Calculated properties

Within ωB97M-V/C-PCM//B3LYP-D4, the splitting of InCl2(H2O)-OIn(OH)2(H2O) (In2O3 model cluster) at the In–O bond by H2O2 (its O–O bond remaining unbroken) under aqueous conditions (3 further explicit waters, etchant at 1 mol/L, a path on which the metal first binds the new group) (remark: this method missed its lab check; in ωB97M-V/SMD it lies below a neighboring minimum, so is no barrier from that side; includes the metal's uptake of water; the metal may hold too few waters; forms with a further bridge, which can be much lower, were left out) is found to have a Gibbs energy of the second transition state relative to the separated reactants (H transfer, 25 °C) of -86.5 kJ/mol.

Within ωB97M-V/SMD//B3LYP-D4, H3O⁺-assisted cleavage of the Si–O bond by HF in water for the SiH2(GeH3)-OH cluster model of SiGe (3 further explicit waters, etchant at 1 mol/L, its parts already together, associative path) (remark: this method missed its lab check; no saddle was found, so a constrained structure stands in for it) is found to have a Gibbs energy of the second transition state relative to the separated reactants (Si-O breaks, 25 °C) of 9.3 kJ/mol.

the aqueous cleavage of the Si-O bond of Si(CH3)2(OH)-OH (a cluster model of a low-k organosilicate) by water (3 further explicit waters, in pure water, associative path) was studied in r²SCAN-D4/SMD//B3LYP-D4 (remark: this method missed its lab check; in ωB97M-V/SMD it lies below a neighboring minimum, so is no barrier from that side), where its Gibbs energy of the second transition state relative to the separated reactants (H transfer, 25 °C) equals 111.3 kJ/mol and its Gibbs energy of the third transition state relative to the separated reactants (H transfer, 25 °C) equals 114.8 kJ/mol.

Si(SiH3)2(OH)-H + H2O (aqueous Si–H cleavage, NH3-assisted, Si cluster model) (3 further explicit waters, etchant at 1 mol/L, associative path) was studied in LC-ωPBE-D3(BJ)/SMD//B3LYP-D4 (remark: this method missed its lab check; no saddle was found, so a constrained structure stands in for it), where its Gibbs energy of the second transition state relative to the separated reactants (Si-H breaks, 25 °C) equals 73.2 kJ/mol.

Within ωB97M-V/SMD//B3LYP-D4, the aqueous cleavage of the Ti-N bond of Ti(OOH)(OH)2-NHTi(OH)3 (a cluster model of titanium nitride in peroxide) by H2O2 (keeping its O-O bond) (3 further explicit waters, etchant at 1 mol/L, a path on which the metal first binds the new group) (remark: this method missed its lab check; in ωB97M-V/SMD it lies below a neighboring minimum, so is no barrier from that side; includes the metal's uptake of water; the metal may hold too few waters; forms with a further bridge, which can be much lower, were left out) is found to have a Gibbs energy of the second transition state relative to the separated reactants (H transfer, 25 °C) of -0.8 kJ/mol.

Within ωB97M-V/C-PCM//B3LYP-D4, the aqueous cleavage of the Ge-Ge bond of GeH(GeH3)(OH)-GeH3 (a cluster model of germanium) by F⁻ with NH4⁺ (3 further explicit waters, etchant at 1 mol/L, its parts already together, direct path with no adduct) (remark: this method missed its lab check; no saddle was found, so a constrained structure stands in for it) is found to have a Gibbs energy of the second transition state relative to the separated reactants (Ge-O forms, 25 °C) of 126.9 kJ/mol.

Within ωB97M-V/SMD//B3LYP-D4, the attack of H3PO4 on Sn(OH)3-OSn(OH)2CH3 (a cluster representing a tin-oxo resist) that breaks the Sn–O bond in water (3 further explicit waters, etchant at 1 mol/L, a path on which the metal first binds the new group) (remark: this method missed its lab check; no saddle was found, so a constrained structure stands in for it; includes the metal's uptake of water; the metal may hold too few waters; forms with a further bridge, which can be much lower, were left out) is found to have a Gibbs energy of the second transition state relative to the separated reactants (Sn-O breaks, 25 °C) of -42.9 kJ/mol.

the aqueous cleavage of the Si-O bond of Si(SiH3)3-OH (a cluster model of silicon) by F⁻ (3 further explicit waters, etchant at 1 mol/L, associative path) was studied in PBE0-D3(BJ)/SMD//B3LYP-D4 (remark: this method missed its lab check; in ωB97M-V/SMD it lies below a neighboring minimum, so is no barrier from that side), where its Gibbs energy of the second transition state relative to the separated reactants (Si-O breaks and 2 H transfers, 25 °C) equals 83.2 kJ/mol.

the aqueous cleavage of the Si-N bond of Si(SiH3)(NH2)2-NHSiH3 (a cluster model of silicon-rich nitride) by HF with H3O⁺ (3 further explicit waters, etchant at 1 mol/L, its parts already together, associative path) was studied in r²SCAN-D4/SMD//B3LYP-D4 (remark: this method missed its lab check; in ωB97M-V/SMD it lies below a neighboring minimum, so is no barrier from that side), where its Gibbs energy of the second transition state relative to the separated reactants (2 H transfers, 25 °C) equals -44.6 kJ/mol.

the aqueous-phase reaction of HF, aided by H3O⁺, with the silicon nitride model compound Si(NHSiH3)2F-NHSiH3 to break the Si–N bond (3 further explicit waters, etchant at 1 mol/L, its parts already together, associative path) was studied in DLPNO-CCSD(T)/CBS//B3LYP-D4 plus ωB97M-V/SMD solvation (remark: this method missed its lab check; in ωB97M-V/SMD it lies below a neighboring minimum, so is no barrier from that side), where its Gibbs energy of the second transition state relative to the separated reactants (H transfer, 25 °C) equals -15.8 kJ/mol.